First-principles data

At the hybrid DFT (HSE06) level, cubic Li3AsSe4 (P-43m) shows a volume of 23.9 Å^3/atom.

At the SevenNet-l3i5 (machine-learned potential) level, monoclinic Nb2Mg3S8 (C2/m) shows a volume of 22.7 Å^3/atom.

At the MACE-MPA-0 (machine-learned potential) level, monoclinic Ni5Ti (C2/m) shows a volume of 11.6 Å^3/atom.

According to DFT (PBEsol), monoclinic SnGe5 (P2_1/m) (+0.5% biaxial strain in the (001) plane) has a volume of 24.9 Å^3/atom.

At the DFT (r2SCAN) level, trigonal Mo2AgYO8 (P-3m1) shows a volume of 16.8 Å^3/atom.

According to DFT (r2SCAN), ZnSiPBi (Cc) has a volume of 23.9 Å^3/atom.

At the DFT (PBEsol) level, tetragonal SnHf2 (I4/mmm) (+3% biaxial strain in the (001) plane) shows a volume of 21.9 Å^3/atom.

At the DFT (r2SCAN) level, rhombohedral SnCd4Te5 (R-3m) shows a volume of 28.8 Å^3/atom.

According to MACE-MPA-0 (machine-learned potential), tetragonal V2LaSi2C (P4/mmm) has a volume of 15.6 Å^3/atom.

According to DFT (r2SCAN), monoclinic Mo3Re2V2 (C2/m) has a volume of 14.7 Å^3/atom.

At the GFN1-xTB (tight binding) level, trigonal SiBi4Te7 (P-3m1) shows a volume of 28.5 Å^3/atom.

At the PBEsol+D3 level, orthorhombic SbInO3 (Pnma) shows a volume of 13.3 Å^3/atom.

According to SevenNet-0 (machine-learned potential), trigonal SrBaTe2O8 (P-3m1) has a volume of 21.4 Å^3/atom.

At the DFT (PBEsol) level, Ba3ZnSe4 (R-3c) (+1.6% uniaxial strain along [0001]) shows a volume of 31.9 Å^3/atom.

According to PET-OMat-S+D3(BJ) (machine-learned potential), C6H14Te5 (C2) (at 3 GPa) has a volume of 11.6 Å^3/atom.

At the DFT-LDA level, orthorhombic Al2CoCu2Nb (Pmma) shows a volume of 12.6 Å^3/atom.